{"compound": "monoclinic Hf2SnS4Se2", "space_group": "Cm", "system": "two-dimensional structure, 1 layer", "method": "r2SCAN+D3(BJ)", "calculated energy gap [eV]": 1.08}
{"compound": "trigonal HfNbCN", "space_group": "P3m1", "method": "DFT-r2SCAN", "V/N [Å³/atom]": 11.4}
{"compound": "cubic Sc2IrCu", "space_group": "Fm-3m", "system": "neutral antisite scandium on the iridium sublattice, 32-atom cell, from the pure elements", "method": "DFT-PBEsol", "formation energy E_f [eV]": 3.10}
{"compound": "tetragonal MgTa4Rh5", "space_group": "P4/mmm", "method": "DFT-r2SCAN", "electronic density of states near the Fermi level (within about 0.4 eV) [states/eV per atom]": 0.744}
{"compound": "tetragonal Mg2CdHgTe4", "space_group": "I-4", "method": "DFT-r2SCAN", "V/N [Å³/atom]": 34.5}
{"compound": "Pd2Au2AgCu2", "space_group": "C2/m", "system": "neutral Au vacancy, 28-atom cell", "method": "DFT-r2SCAN", "electronic density of states near the Fermi level (within about 0.4 eV) [states/eV per atom]": 0.294}
{"compound": "tetragonal PtAl4Ga", "space_group": "P4/mmm", "method": "MACE-MPA-0 (machine-learned potential)", "Hill shear modulus [GPa]": 42.79, "polycrystalline Young's modulus (Hill) [GPa]": 111.3, "C11 [GPa]": 147.2, "C12 [GPa]": 64.82, "C13 [GPa]": 70.50, "C33 [GPa]": 130.7}
{"compound": "TiAu4", "space_group": "I4/m", "system": "Hf substituting for Au, 4.17% Hf", "method": "optB88-vdW", "electronic density of states near the Fermi level (within about 0.4 eV) [states/eV per atom]": 0.690}
{"compound": "orthorhombic Fe3Ga2Si4", "space_group": "Cmcm", "method": "DFT (LDA)", "remark": "doubtful: it includes the strain energy of another functional's geometry", "ΔEf [eV/atom]": -0.47}
{"compound": "orthorhombic CrCoP", "space_group": "Pnma", "system": "(001) surface, 13.1 Å film", "method": "vdW-DF-C09", "E_vac − EF [eV]": 4.22}
{"compound": "monoclinic ZrNbNO3", "space_group": "P2_1", "system": "(100) surface, 14.9 Å film", "method": "DFT-HSE06", "valence band maximum below the vacuum level [eV]": 7.78}
{"compound": "cubic TaPdCu4", "space_group": "F-43m", "system": "neutral copper vacancy, 24-atom cell", "method": "DFT-r2SCAN", "electronic density of states near the Fermi level (within about 0.4 eV) [states/eV per atom]": 0.424}
{"compound": "tetragonal Na4NpO5", "space_group": "I4/m", "system": "neutral oxygen vacancy (6-fold site), 30-atom cell, from the pure elements", "method": "MACE-MPA-0 (machine-learned potential)", "formation energy E_f [eV]": 5.05}
{"compound": "CsTlZn2Sb2", "space_group": "P-3m1", "system": "neutral Zn-on-Sb antisite, 24-atom cell", "method": "DFT-r2SCAN", "remark": "doubtful: the moment doesn't fit the electron count, so bands are partly filled on this k-mesh", "total magnetization of the cell [Bohr magnetons]": 0.889, "maximum site-projected spin moment [Bohr magnetons]": 0.089}
{"compound": "tavorite-type LiNiSO4F", "system": "neutral oxygen vacancy (site 2 of 4), 32-atom cell, from the pure elements", "method": "DFT-PBEsol", "formation energy E_f [eV]": 2.79}
{"compound": "MgYAu2", "space_group": "P63/mmc", "system": "Pb substituting for Mg, 1 in 8", "method": "DFT-r2SCAN", "a [angstrom]": 4.669, "c-axis lattice parameter [angstrom]": 9.014, "average distance from the impurity site to the 6 nearest atoms [angstrom]": 2.942, "ΔV_atom/V_atom [%]": 1.115}